Simulation summary

According to HSE06-D3(BJ)//r2SCAN+rVV10, the reaction H* + H* → H2(g) (recombinative desorption) at neighbouring atoms of two dimers in one row (Si-H and Si-H) on otherwise bare Si(001)-(2×1) with one Ga atom immediately beneath the site (2.36 nm² cell) (remark: not checked against measurements; a bare dimer is flat rather than buckled in some state; other bonds change too) has a reaction energy ΔEr to the isolated products of 1.86 eV.
According to HSE06 ΔSCF on r2SCAN geometries, an O atom (of a hydroxyl; neighbours Zn at 2.06 Å (which has 4 O), In at 2.24 Å (6 O), In at 2.30 Å (6 O); H at 0.972 Å; 0.97 Å from the defect) at interstitial H (charge -1; as a hydroxyl; nearest metals Zn at 2.5 Å, In at 2.6 Å, In at 2.7 Å, In at 3.4 Å and In at 3.6 Å) in amorphous indium gallium zinc oxide with an atomic ratio of In:Ga:Zn = 10:1:1 (remark: a learned potential made the glass; it may ionize in a larger cell; metals trap two of the electrons, and in HSE06 such forms are almost never as stable as charge +1; includes a lasting rearrangement of the glass; without the cell's charged background, about 0.2 eV higher per unit of positive charge) has an O 1s BE shift vs. mean O BE of the defect-free film of 2.18 eV.
According to CCSD(T)//PBE0-D3(BJ), the gas-phase reaction HfH3 → HfH2 + H (remark: not checked against measurements) has a bond dissociation energy at 298 K (as an enthalpy) of 301.5 kJ mol⁻¹.
According to optB88-vdW//rev-vdW-DF2, AlCl₂I(a) → AlClI(a) + Cl(a) on Al₃Sc(111)-Al/Sc (remark: the same calculation in rev-vdW-DF2 missed its lab check) has an activation barrier relative to the adsorbed reactant of 0.32 eV and an Ea,app (from the gas-phase reactant) of -1.89 eV.
At the ωB97M-V/SMD//B3LYP-D4 level, the first transition state of the Si-N bond-breaking wet-etch reaction of Si(OH)₃-NH₂ (SiN_x cluster model) with aqueous H₂F₃⁻ (3 further explicit waters, etchant at 1 mol/L, associative path; at this point: Si-F forms and H transfer) shows a WBI of the Si–N bond to the leaving group of 0.51, an IAO atomic charge at the Si centre of 1.90 e, a net atomic charge of the leaving N from IAO population analysis of -0.78 e and a Wiberg index of the developing Si···F bond of 0.14.
According to HSE06, C on Si's site next to O on C's site in 4H-SiC (space group P63mc) (in its lowest form at each charge) (remark: not checked against measurements) has a ΔE_form at ε_vol = -1.5% (hydrostatic), q = +2, EF at VBM of -191 meV, a ΔE_form at ε_vol = +1.5% (hydrostatic), q = +2, EF at VBM of 184 meV, a strain-induced shift in formation energy under -2% in-plane biaxial strain on (001), q = +2, EF = E_VBM of -183 meV, a strain-induced shift in formation energy under +2% in-plane biaxial strain on (001), q = +2, EF = E_VBM of 425 meV, an E_form(ε = -1%) − E_form(ε = 0), uniaxial σ ∥ [100], q = +2, EF = EV, lowest-energy orientation of -38 meV and an E_form(ε = +1%) − E_form(ε = 0), uniaxial σ ∥ [100], q = +2, EF = EV, lowest-energy orientation of 68 meV.
According to r²SCAN, a Zn atom (bonded to 4 O at 1.93 to 2.05 Å) in InGaZnO₄ (amorphous, quench rate = 3 K/ps) (defect-free, quenched sample 3) (remark: such values missed their lab check; a learned potential made the glass) has a nuclear quadrupole coupling constant C_Q of ⁶⁷Zn of 28.6 MHz and a quadrupolar asymmetry of 0.62.
According to r2SCAN+rVV10, an unsupported (100) nanosheet comprising 6 cationic layers of m-HfO₂ (P21/c) (with 3 H2O taken up on each face per 27 Å² cell) (remark: not checked against measurements) has an energy above the monoclinic bulk (space group P21/c), with H₂O referenced to the free molecule at 0 K of -128.8 meV per cation.
At the LDA level, perovskite-structured SrTiO₃ ((110) film clamped to the lattice of SrMoO3, space group Cc) (remark: not checked against measurements) shows an energy cost of straining the stress-free cell of 33.2 meV per formula unit, an avg. in-plane stress (tensile +, compressive −) of 5.3 GPa and an applied in-plane strain ε∥ (biaxial, tensile > 0) of 1.70 %.
According to transition-state theory on RPBE//r2SCAN+rVV10, the reaction SiH4(g) → SiH3* + H* (dissociative adsorption; SiH3 goes to the P atom and H to the Ge atom) at the two atoms of one dimer (bare Ge and bare P) on clean Ge(001)-2×1 (2.56 nm² cell) (remark: r2SCAN+rVV10 missed its lab check on barriers) has a log₁₀ of the rate of crossing the barrier from the gas, per free site, in s⁻¹, at p = 1 Torr and T = 300 °C of -2.5, a log₁₀ of the rate of crossing the barrier from the gas, per free site, in s⁻¹, at p = 1 Torr and T = 400 °C of -1.7 and a log₁₀ of the rate of crossing the barrier from the gas, per free site, in s⁻¹, at p = 1 Torr and T = 500 °C of -1.1.
At the LAK on r2SCAN geometries level, a Ga atom (bonded to 4 O; 2.60 Å from the defect) at interstitial H (charge -1; as H on metal; nearest metals In at 1.7 Å, Ga at 2.5 Å, Ga at 2.6 Å, Zn at 3.2 Å and Ga at 3.3 Å) in amorphous indium gallium zinc oxide with an atomic ratio of In:Ga:Zn = 2:2:1 (remark: such values missed their lab check; a learned potential made the glass; usually not the lowest form at this charge; includes a lasting rearrangement of the glass) shows a ⁷¹Ga quadrupolar coupling constant C_Q of 17.4 MHz.
According to transition-state theory on optB88-vdW//r2SCAN+rVV10, HfI4 adsorbed on a full inhibitor layer of trimethoxy(propyl)silane (bound by Si(nPr)(OMe)3 + H* → SiC5H13O2* + CH4O; 2.8 per nm²) on amorphous SiO₂ surface bearing 4.1 OH groups per nm² (1.45 nm² cell) (remark: not checked against measurements; one patch of a glass that a learned potential made; the slab has a lower form; with estimated vibrations) has a log10[k_des,mol (s⁻¹)] at 150 °C of 11.1 and a log10[k_des,mol (s⁻¹)] at 250 °C of 12.4.